Computed values

MoCp2Cl2 adsorbed on Mo(110) precovered with 3.4 C2H5 per nm², in-plane cell area 1.75 nm² / rev-vdW-DF2 (remark: an adsorbed state may be short-lived; it may split as it lands) / maximum Mo–Cl bond distance in the adsorbate: 2.52 Å